Q: What does DFT-r2SCAN give for Te on Si's site next to interstitial C in diamond cubic Si [Fd-3m] (charge +2) (remark: such values missed their lab check; one k-point can split like atoms by about 0.3 eV; the frozen core may make Si's shifts 10 to 20% too large)?
A: The initial-state Si 2p core-level binding energy shift relative to the pristine crystal for an atom 3.8 Å from the defect center (higher value of 2 inequivalent site types at that distance) is 1.25 eV, the Si 2p binding energy shift from the defect-free crystal in the initial-state approximation, for one atom 4.0 Å from the defect centre (lower value of 2 site types at this distance) is 0.99 eV, the initial-state Si 2p core-level binding energy shift relative to the pristine crystal for an atom 4.0 Å from the defect center (higher value of 2 inequivalent site types at that distance) is 1.11 eV, the initial-state chemical shift of the silicon 2p binding energy for one atom 4.1 Å from the centre of the defect, referenced to the perfect lattice is 0.32 eV, the initial-state chemical shift of the silicon 2p binding energy for one atom 4.3 Å from the centre of the defect, referenced to the perfect lattice is 0.45 eV and the initial-state chemical shift of the silicon 2p binding energy for one atom 4.5 Å from the centre of the defect, referenced to the perfect lattice is 1.01 eV.

Q: What does DFT-r2SCAN give for a vacant N site adjacent to an O-on-N antisite in disilicon dinitride oxide [Cmc2_1] (q = 0) (remark: such values missed their lab check; the frozen core may make Si's shifts 10 to 20% too large)?
A: The initial-state chemical shift of the silicon 2p binding energy for one atom 1.3 Å from the centre of the defect, referenced to the perfect lattice is -0.35 eV, the initial-state chemical shift of the silicon 2p binding energy for one atom 1.9 Å from the centre of the defect, referenced to the perfect lattice is -0.16 eV, the initial-state chemical shift of the silicon 2p binding energy for one atom 2.4 Å from the centre of the defect, referenced to the perfect lattice is 0.14 eV, the initial-state chemical shift of the silicon 2p binding energy for one atom 3.0 Å from the centre of the defect, referenced to the perfect lattice is 0.20 eV, the initial-state chemical shift of the silicon 2p binding energy for one atom 3.4 Å from the centre of the defect, referenced to the perfect lattice is -0.66 eV and the initial-state chemical shift of the silicon 2p binding energy for one atom 3.5 Å from the centre of the defect, referenced to the perfect lattice is -0.19 eV.

Q: What does DFT-r2SCAN give for Zr on Si's site next to interstitial Li in α-quartz SiO2 [P3221] (charge +1) (remark: such values missed their lab check)?
A: The initial-state chemical shift of the silicon 2p binding energy for one atom 3.8 Å from the centre of the defect, referenced to the perfect lattice is 0.50 eV, the initial-state chemical shift of the silicon 2p binding energy for one atom 4.0 Å from the centre of the defect, referenced to the perfect lattice is 1.15 eV, the Si 2p binding energy shift from the defect-free crystal in the initial-state approximation, for one atom 4.1 Å from the defect centre (lower value of 2 site types at this distance) is 0.90 eV, the initial-state Si 2p core-level binding energy shift relative to the pristine crystal for an atom 4.1 Å from the defect center (higher value of 2 inequivalent site types at that distance) is 0.96 eV, the initial-state chemical shift of the oxygen 1s binding energy for one atom 4.2 Å from the centre of the defect, referenced to the perfect lattice is 0.93 eV and the initial-state chemical shift of the oxygen 1s binding energy for one atom 5.1 Å from the centre of the defect, referenced to the perfect lattice is 0.94 eV.

Q: What does DFT-r2SCAN give for interstitial H adjacent to interstitial H in 4H-carborundum (4H host, defect charge 0) (remark: such values missed their lab check; the frozen core may make Si's shifts 10 to 20% too large)?
A: The initial-state Si 2p core-level shift (CLS) in binding energy vs. pristine bulk, mean over 3 atoms 2.0 Å from the defect centre is 0.11 eV, the initial-state Si 2p core-level shift (CLS) in binding energy vs. pristine bulk, mean over 3 atoms 2.5 Å from the defect centre is 0.08 eV and the initial-state Si 2p core-level shift (CLS) in binding energy vs. pristine bulk, mean over 2 atoms 3.7 Å from the defect centre is -0.04 eV.